Computed values

WTaS2Se2 (No. 187), neutral Li interstitial (Li_i), 24-site supercell, all Δμ = 0 relative to the elemental phases by rev-vdW-DF2 (remark: doubtful: it includes the strain energy of another functional's geometry) → defect formation energy -1.14 eV